DFT results

r2SCAN+rVV10 gives Nd-substituted polar orthorhombic HfO2 with Nd on 6.25% of cation sites and 1.56% of the O sites vacant to compensate it ((111)-oriented film at -2% biaxial strain, single Hf30Nd2O63 special quasirandom structure) an effective coordination number of Nd of 6.8, a mean bond length of Nd of 2.352 Å, an effective coordination number of Hf of 6.6, a mean bond length of Hf of 2.114 Å, an effective coordination number of O of 3.3 and a mean bond length of O of 2.119 Å.
r2SCAN+rVV10 gives polar orthorhombic (Pca21) ZrO2 with Nd on 6.25% of the cation sites and compensating vacancies on 1.56% of the O sites ((111) film at 0% biaxial strain, one quasi-random Zr30Nd2O63 cell) an effective coordination number of Nd of 6.5, a mean bond length of Nd of 2.351 Å, an effective coordination number of Zr of 6.6, a mean bond length of Zr of 2.144 Å, an effective coordination number of O of 3.3 and a mean bond length of O of 2.149 Å.